With r²SCAN+rVV10, we obtain for the reaction Si-O + H2 → Si-H + H-O of one molecule with one Si-O bond in OSG (SiCOH) with a Si-CH2-Si to Si-O-Si ratio of 1:3 (Si32C16O48H32 cell) (at one 1.63 Å bond picked for a low transition state, with the attacked Si bonded to 3 O and 1 C, and the leaving O to 2 Si at an angle of 127° to the bond) (remark: not checked against measurements; the glass is a bond-switching model) an insertion energy of the intact molecule from the gas phase to a site beside the bond in the empty glass of -0.07 eV.
With rev-vdW-DF2 on r²SCAN+rVV10 geometries, we obtain for the reaction Si-CH3 + HCl → Si-Cl + CH4 of one molecule with one Si-CH3 bond in amorphous hydrogenated silicon carbonitride (a-SiCN:H) containing 39 at.% hydrogen (Si36N22C28H54 model) (at one 1.87 Å bond picked for a low transition state, with the attacked Si bonded to 1 N and 3 C, and the leaving C to 3 H and 1 Si at angles of 111°, 111° and 112° to the bond) (remark: not checked against measurements; the glass is a bond-switching model) an insertion energy of the intact molecule from the gas phase to a site beside the bond in the empty glass of -0.26 eV.
With rev-vdW-DF2 on r²SCAN+rVV10 geometries, we obtain for the reaction Si-O + H2O → Si-OH + H-O of one molecule with one Si-O bond in amorphous-phase Si4O5N2 (at one 1.67 Å bond picked for a low product, with the attacked Si bonded to 3 O and 1 N, and the leaving O to 2 Si at an angle of 91° to the bond) (remark: not checked against measurements; a learned potential made the glass) an insertion energy of the intact molecule from the gas phase to a site beside the bond in the empty glass of -0.56 eV.
Calculations on the reaction Si-N + NH3 → Si-NH2 + H-N of one molecule with one Si-N bond in amorphous Si2N2O (at one 1.69 Å bond picked as typical, with the attacked Si bonded to 1 O and 3 N, and the leaving N to 3 Si at angles of 90° and 156° to the bond) with PBE0-D3(BJ) on r²SCAN+rVV10 geometries (remark: not checked against measurements; a learned potential made the glass) yield an insertion energy of the intact molecule from the gas phase to a site beside the bond in the empty glass of 0.82 eV.
Calculations on the reaction Ga-O + H2O → Ga-OH + H-O of one molecule with one Ga-O bond in amorphous-phase Ga2O3 (at one 1.89 Å bond picked for a low transition state, with the attacked Ga bonded to 5 O, and the leaving O to 3 Ga at angles of 103° and 118° to the bond) with r²SCAN+rVV10 (remark: not checked against measurements; a learned potential made the glass; other bonds change too; the search is unsure in glasses with a metal) yield an insertion energy of the intact molecule from the gas phase to a site beside the bond in the empty glass of -0.65 eV.
Calculations on the reaction Si-O + NH3 → Si-NH2 + H-O of one molecule with one Si-O bond in BPSG with an atomic ratio B:P:Si = 3:2:14 (modeled as Si28B6P4O75) (at one 1.63 Å bond picked for a low transition state, with the attacked Si bonded to 4 O, and the leaving O to 1 P and 1 Si at an angle of 151° to the bond) with PBE0-D3(BJ) on r²SCAN+rVV10 geometries (remark: not checked against measurements; the glass is a bond-switching model) yield an insertion energy of the intact molecule from the gas phase to a site beside the bond in the empty glass of -0.53 eV.
Calculations on the reaction Si-O + HF → Si-F + H-O of one molecule with one Si-O bond in amorphous-phase Zn2SiO4 (at one 1.65 Å bond picked as typical, with the attacked Si bonded to 4 O, and the leaving O to 1 Si and 2 Zn at angles of 117° and 134° to the bond) with PBE0-D3(BJ) on r²SCAN+rVV10 geometries (remark: not checked against measurements; a learned potential made the glass; the search is unsure in glasses with a metal) yield an insertion energy of the intact molecule from the gas phase to a site beside the bond in the empty glass of -0.01 eV.
Calculations on the reaction Al-O + NH3 → Al-NH2 + H-O of one molecule with one Al-O bond in amorphous-phase HfAl2O5 (at one 1.8 Å bond picked for a low transition state, with the attacked Al bonded to 4 O, and the leaving O to 3 Al at angles of 120° and 131° to the bond) with rev-vdW-DF2 on r²SCAN+rVV10 geometries (remark: not checked against measurements; a learned potential made the glass; other bonds change too; the search is unsure in glasses with a metal; includes a lasting rearrangement of the glass) yield an insertion energy of the intact molecule from the gas phase to a site beside the bond in the empty glass of 0.57 eV.
With r²SCAN+rVV10, we obtain for the reaction Si-Si + H2O → Si-OH + H-Si of one molecule with one Si-Si bond in amorphous hydrogenated silicon-rich nitride (SiN:H) with 13 atomic percent hydrogen (simulation cell Si52N56H16) (at one 2.26 Å bond picked for a low transition state, with the attacked Si bonded to 3 N and 1 Si, and the leaving Si to 3 N and 1 Si at angles of 96°, 109° and 122° to the bond) (remark: not checked against measurements; the glass is a bond-switching model) an insertion energy of the intact molecule from the gas phase to a site beside the bond in the empty glass of -0.62 eV.
Calculations on the reaction Si-O + H2 → Si-H + H-O of one molecule with one Si-O bond in methylated silica glass (SiCOH) with equal numbers of methyl groups and Si atoms (simulation cell Si22C22O33H66) (at one 1.63 Å bond picked as typical, with the attacked Si bonded to 3 O and 1 C, and the leaving O to 2 Si at an angle of 148° to the bond) with PBE0-D3(BJ) on r²SCAN+rVV10 geometries (remark: not checked against measurements; the glass is a bond-switching model) yield an insertion energy of the intact molecule from the gas phase to a site beside the bond in the empty glass of -0.01 eV.
Calculations on the reaction Si-O + NH3 → Si-NH2 + H-O of one molecule with one Si-O bond in amorphous MgSiO3 (at one 1.56 Å bond picked for a low transition state and for a low product, with the attacked Si bonded to 4 O, and the leaving O to 1 Si and 1 Mg at an angle of 135° to the bond) with r²SCAN on r²SCAN+rVV10 geometries (remark: not checked against measurements; a learned potential made the glass; other bonds change too; the search is unsure in glasses with a metal) yield an insertion energy of the intact molecule from the gas phase to a site beside the bond in the empty glass of -0.94 eV.
Calculations on the reaction P=O + NH3 → P(NH2)-OH of one molecule with one P=O bond in phosphosilicate glass (P/Si molar ratio 0.125, simulated as Si32P4O74) (at one 1.45 Å bond picked as typical, with the attacked P bonded to 4 O, and the double bond's O to 1 P) with rev-vdW-DF2 on r²SCAN+rVV10 geometries (remark: not checked against measurements; the glass is a bond-switching model) yield an insertion energy of the intact molecule from the gas phase to a site beside the bond in the empty glass of -0.37 eV.
With r²SCAN+rVV10, we obtain for the reaction Zr-O + NH3 → Zr-NH2 + H-O of one molecule with one Zr-O bond in amorphous-phase ZrO2 (at one 2.03 Å bond picked for a low transition state, with the attacked Zr bonded to 7 O, and the leaving O to 3 Zr at angles of 106° and 110° to the bond) (remark: not checked against measurements; a learned potential made the glass; other bonds change too; the search is unsure in glasses with a metal) an insertion energy of the intact molecule from the gas phase to a site beside the bond in the empty glass of -0.36 eV.
Calculations on the reaction Si-H + H2O → Si-OH + H2 of one molecule with one Si-H bond in amorphous hydrogenated silicon carbonitride (a-SiCN:H) containing 21 at.% hydrogen (Si46N32C26H28 model) (at one 1.49 Å bond picked as typical, with the attacked Si bonded to 1 H, 1 N and 2 C, and the leaving H to 1 Si) with r²SCAN on r²SCAN+rVV10 geometries (remark: not checked against measurements; the glass is a bond-switching model; other bonds change too; this glass's gap and easiest reactions may be those of defects) yield an insertion energy of the intact molecule from the gas phase to a site beside the bond in the empty glass of -0.18 eV.
With PBE0-D3(BJ) on r²SCAN+rVV10 geometries, we obtain for the reaction Si-OH + H2 → Si-H + H2O of one molecule with one Si-OH bond in OH-containing amorphous SiO2 (OH/Si molar ratio 1/6, cell composition Si36O75H6) (at one 1.62 Å bond picked as typical, with the attacked Si bonded to 4 O, and the leaving O to 1 H and 1 Si at an angle of 116° to the bond) (remark: not checked against measurements; the glass is a bond-switching model) an insertion energy of the intact molecule from the gas phase to a site beside the bond in the empty glass of 0.11 eV.
With rev-vdW-DF2 on r²SCAN+rVV10 geometries, we obtain for the reaction Zn-O + H2O → Zn-OH + H-O of one molecule with one Zn-O bond in amorphous-phase InGaZnO4 (at one 1.89 Å bond picked as typical, with the attacked Zn bonded to 4 O, and the leaving O to 2 Ga and 1 Zn at angles of 114° and 128° to the bond) (remark: not checked against measurements; a learned potential made the glass; other bonds change too; the search is unsure in glasses with a metal) an insertion energy of the intact molecule from the gas phase to a site beside the bond in the empty glass of 0.27 eV.